{"compound": "lutetium scandium oxide (LuScO3)", "space_group": "P63/mmc", "system": "(11-20)-oriented surface, film thickness 7.0 Å", "method": "DFT-HSE06", "average nearest-neighbor distance [Å]": 2.042, "extent of the slab's atomic coordinates along the surface normal [Å]": 5.349, "shortest interatomic distance [Å]": 1.918}
{"compound": "barium triselenide (BaSe3)", "space_group": "Cmcm", "system": "(0 0 1)-oriented surface, film thickness 8.8 Å", "method": "DFT-HSE06", "average nearest-neighbor distance [Å]": 2.579, "extent of the slab's atomic coordinates along the surface normal [Å]": 6.430, "shortest interatomic distance [Å]": 2.358}